Calculations on RhF6 on the Si-terminated RhSi(011) surface (MnP type, axes b < a < c) with a precoverage of 7.6 Cl per nm² (1.58 nm² cell) with rev-vdW-DF2 (remark: the layer rearranges into a higher form than its reference, and a lower one may exist; an adsorbed state may be short-lived; it may split as it lands) yield a shortest bond from adsorbate F to surface Si of 1.66 Å, a shortest bond from adsorbate F to surface Rh of 2.23 Å and a longest Rh-F bond length within the adsorbate of 2.24 Å.

Calculations on the aqueous cleavage of the Si-O bond of Si(CH3)2(OH)-OSiH3 (a cluster model of a low-k organosilicate) by F⁻ with NH4⁺ (3 further explicit waters, etchant at 1 mol/L, its parts already together, associative path) with LC-ωPBE-D3(BJ)/SMD//B3LYP-D4 (remark: this method missed its lab check) yield a Gibbs energy barrier at 25 °C (largest rise from the reactants or any minimum reached first) of 81.1 kJ/mol and a log10 of the Eyring rate per bond in s⁻¹ (25 °C, 1 mol/L of preassociated etchant) of -1.4.

Calculations on P(i) diffusion in CoAl (space group Pm-3m) with PBEsol + harmonic transition-state theory on rescaled r2SCAN geometries and vibrations (remark: not checked against measurements; run without spin, though r2SCAN would give the crystal moments; the small cell strains the interstitial, raising its energy; the small cell strains the saddle, raising its energy; most of the impurity would be trapped at vacancies, so a measured diffusivity would be lower) yield a log10 of the diffusivity in m²/s (100 °C) of -10.0, a log10 of the diffusivity in m²/s (400 °C) of -8.8, a log10 of the diffusivity in m²/s (800 °C) of -8.3, an activation energy of diffusion (Arrhenius slope at 400 °C) of 0.19 eV and a log10 of the diffusion prefactor D0 in m²/s (400 °C) of -7.4.

Calculations on one NH3 molecule in vitreous TiSi2O6 (at one cell's lowest site, centred 2.28 Å from the nearest atom of the undisturbed glass, closest contact N to Si 1.95 Å) with r2SCAN on r2SCAN+rVV10 geometries (remark: not checked against measurements; a learned potential made the glass) yield a solution energy (from the free gas, negative if bound) of -0.84 eV.

Calculations on a V_O carrying 2 extra H atoms near the HfO2/Ge(001) heterointerface (0.4 Å into the amorphous HfO2 from interface 1, the upper (001) face of Ge against HfO2) with TASK (remark: one site in one model; shallow levels aren't counted; the passivant doesn't stay bonded at the defect; includes a wider rearrangement of the stack) yield a stable charge with the Fermi level at the VBM of Ge of 2 e and a stable charge with the Fermi level at the CBM of Ge of 0.00 e.

Calculations on C trapped at a vacancy of Ti in TiB2 (space group P6/mmm) (C next to 3 B, host B displaced off the lattice sites) with DFT (r2SCAN) yield a vibrational energy ħω of C in the fixed host (lowest of three modes) of 60 meV, a vibrational energy ħω of C in the fixed host (middle of three modes) of 83 meV and a vibrational energy ħω of C in the fixed host (highest of three modes) of 89 meV.

Calculations on the reaction Ir(CH2CHCHCH2)(Cp)* → Ir(cyclo[CCHCHCHCH])(CH2CHCHCH2)* + H* on Ir(111) precovered with 5.6 CO per nm² (1.61 nm² cell) with harmonic transition-state theory on r2SCAN+rVV10//rev-vdW-DF2 (remark: the same calculation in rev-vdW-DF2 missed its lab check on clean surfaces' barriers; the barrier may be too low, as DFT didn't follow the whole path; may be too fast, as any rise to the separated fragments isn't counted) yield a log10 of the forward rate constant in s⁻¹ (200 °C) of 11.3, a log10 of the forward rate constant in s⁻¹ (300 °C) of 11.6 and a log10 of the forward rate constant in s⁻¹ (400 °C) of 11.8.

With harmonic transition-state theory on optB88-vdW//rev-vdW-DF2, we obtain for SiHCl3* → SiCl3* + H* on Cl-precovered Co/Si-terminated CoSi(100) (8.5 Cl/nm²) (1.17 nm² cell) (remark: the same calculation in rev-vdW-DF2 missed its lab check on clean surfaces' barriers; the layer rearranges into a higher form than its reference, and a lower one may exist; any barrier to entering the layer is left out; may be too fast, as any rise to the separated fragments isn't counted) a log10 of the reaction probability per collision from the gas (300 °C, if the layer doesn't block it) of -21.6.

Calculations on Fe(i) diffusion in WSi2 (space group I4/mmm) with DFT (r2SCAN) (remark: not checked against measurements; may not be converged with the cell's size; a lower path may be missing) yield a solution energy at the highest saddle (against bulk Fe) of 6.95 eV.

With LDA on r2SCAN+rVV10 geometries, we obtain for a substrate-free ZrO2 film 6 cation layers thick, cut parallel to the (101) plane of the tetragonal P42/nmc crystal (indexed on a 3.6 × 3.6 × 5.2 Å cell, with 2 H2O taken up on each face per 45 Å² cell) (remark: not checked against measurements) an energy relative to the bulk monoclinic (P21/c) phase and free H2O at 0 K of 130.7 meV per cation and an energy of the crystal that it was cut from relative to the bulk monoclinic (P21/c) phase of 54.7 meV per cation.

With DFT (r2SCAN), we obtain for Ar at the [1-210](10-12) STGB in hcp Ru (tilt axis [1-210], boundary plane (10-12)) (substituting for Ru 1.3 Å from the boundary plane, one solute atom per 0.69 nm²) (remark: this method missed its lab check) a segregation energy from a substitutional site in bulk Ru (negative if bound) of -0.79 eV.

Calculations on the band of the antisymmetric deformation of CH3 bonded to C (2 modes per cell) at the reacting site after the step EtSH → SEt* + H* (EtSH dissociates at a bond to H) on pristine W(110) slab (1.1 nm² cell) with rev-vdW-DF2 (remark: such values missed their lab check in r2SCAN+rVV10; the product may have lower forms) yield a harmonic wavenumber (intensity-weighted mean) of 1435 cm-1.

Calculations on [Au(C2H3O2)(OH)]⁻(aq) (linear, singlet, ligand bound by 1 carboxyl O; ligand, in any protonation state: acetate) with B3LYP-D4/C-PCM with no outer waters yield a highest harmonic wavenumber of 3784 cm-1.

Calculations on Sn migration by the vacancy mechanism in Ti2AlN (space group P63/mmc) (on Al's site, paired with a vacancy of Al) with RPBE on r2SCAN geometries (remark: the same calculation in r2SCAN missed its lab check) yield an activation energy of diffusion at a fixed vacancy concentration of 0.44 eV.

With HSE06 on r2SCAN geometries, we obtain for a Ga atom (bonded to 5 O; 3.40 Å from the defect) at interstitial H (charge +1; as a hydroxyl; nearest metals Zn at 2.2 Å, In at 2.4 Å, In at 2.6 Å, Ga at 2.6 Å and In at 2.9 Å) in amorphous indium gallium zinc oxide with an atomic ratio of In:Ga:Zn = 3:1:1 (remark: such values missed their lab check; a learned potential made the glass; the sign means little, as η is near 1) a quadrupole coupling C_Q of ⁷¹Ga of -9.5 MHz.

With RPBE on r2SCAN geometries, we obtain for Nb(Si) in NiSi (space group Pnma) (rich limits set by the pure elements or spontaneous vacancies, ignoring other compounds) (remark: not checked against measurements) a solution energy (Ni-rich, Nb from bulk Nb) of 0.82 eV and a solution energy (Si-rich, Nb from bulk Nb) of 1.74 eV.